Simulation summary

hexagonal Pt2TiGa (space group P63/mmc, #194) by DFT (r2SCAN) => elastic stiffness C11 312 GPa, elastic stiffness C12 160 GPa, elastic stiffness C13 133 GPa, elastic stiffness C33 324 GPa, elastic stiffness C44 36.2 GPa